First-principles data

r2SCAN meta-GGA gives an O atom (bonded to 1 In and 2 Ga; 3.86 Å from the defect) at an O vacancy holding one H (charge -1; as H on metal; the missing O was bonded to 3 In and 1 Ga; nearest metals In at 2.1 Å, In at 2.3 Å, Ga at 2.4 Å, In at 2.6 Å and Ga at 3.7 Å) in InGaZnO4 in the amorphous phase (remark: such values missed their lab check; a learned potential made the glass; metals trap two of the electrons, and in HSE06 such forms are almost never as stable as charge +1) an electric quadrupole coupling constant C_Q of the O-17 nucleus of 5.32 MHz and a η_Q of 0.33.
r2SCAN with semicore states gives an O atom (bonded to 3 In at 2.03 to 2.13 Å) (the 3rd highest in coupling of 3 such) in amorphous In2O3 (defect-free, quenched sample 4) (remark: such values missed their lab check; a learned potential made the glass) an electric quadrupole coupling constant C_Q of the O-17 nucleus of 3.65 MHz.
r2SCAN meta-GGA gives an O atom (bonded to 1 In, 1 Ga and 1 Zn; 3.62 Å from the defect) at an O vacancy holding two H (charge 0; as two H on metals; the missing O was bonded to 2 In and 1 Zn; nearest metals In at 2.0 Å, Zn at 2.3 Å, In at 2.4 Å, Ga at 2.8 Å and Ga at 3.4 Å) in amorphous In-Ga-Zn oxide (In:Ga:Zn = 3:2:1) (remark: such values missed their lab check; a learned potential made the glass) an electric quadrupole coupling constant C_Q of the O-17 nucleus of 3.53 MHz and a η_Q of 0.89.
LAK on r2SCAN geometries gives an O atom (bonded to 4 In; 3.34 Å from the defect) at an O vacancy (charge 0; the missing O was bonded to 3 In; nearest metals In at 1.9 Å, In at 2.0 Å, In at 2.3 Å, In at 3.5 Å and In at 3.8 Å) in amorphous In-Ga-Zn oxide (In:Ga:Zn = 10:1:1) (remark: such values missed their lab check; a learned potential made the glass; it may ionize in a larger cell) an electric quadrupole coupling constant C_Q of the O-17 nucleus of 2.46 MHz.